DFT results

Crystal; Space group; Case; Theory; Remark; Result
WNbSiP; No. 44; -; HSE; -; heat of formation -0.6 eV per atom
Sn5SSe3Te; R3m; +1.5% uniaxial strain along [0001], other dimensions held; SevenNet-l3i5 (machine-learned potential); doubtful: a control may not isolate what it is meant to, or may not be quite as described; lowest zone-centre optic mode frequency (negative when imaginary) 29.19 cm^-1
BaCaBeSb2; Cmc21; -; GGA-PBEsol; -; heat of formation -0.8 eV per atom
ZnCu2Y2; No. 71; in the Y2Pt2Zn lattice; DFT-LDA; -; density of states N(E) averaged over approximately EF ± 0.2 eV 0.846 states/eV per atom
Al3Ga2InSb6; No. 156; P = 1 GPa; GGA-PBEsol; -; volume 29 A^3/atom
Na2GeCl4; No. 65; -; GGA-PBEsol; -; volume 25 A^3/atom
Ba3Sr2SnS6; C2; -; HSE; doubtful: it includes the strain energy of another functional's geometry; heat of formation -2.0 eV per atom
Ti6O; No. 162; +2% uniaxial deformation along [11-20]; GGA-PBEsol; without LO-TO splitting; top zone-centre optical mode 517 cm^-1